First-principles data

Formula & System & Method & Remark & Segregation energy at the most favorable site relative to the corresponding bulk NiSi site, negative if segregating [eV] \\
\hline
phosphorus substituted for silicon at the (101) twin boundary in MnP-structured NiSi & 0.99 at/nm² of solute & r2SCAN & not checked against measurements; a lower structure may exist & -0.20 \\